First-principles data

At the HSE level, O vacancy with added H near the amorphous La2O3/amorphous SiO2 interface (3.1 Å into the a-La2O3 from interface 1) (remark: one site in one model; a lower structure may be missing; the passivant doesn't stay bonded at the defect; includes a wider rearrangement of the stack; not checked against measurements) shows a passivation reaction energy at the midgap Fermi level of amorphous La2O3, chemical potential set by H2 molecules (negative if exothermic) of -1.10 eV.